DFT results

| compound | space group | method | volume [Å³ per atom] |
|---|---|---|---|
| V2NaScO7 | C2, monoclinic | DFT-PBEsol | 13.6 |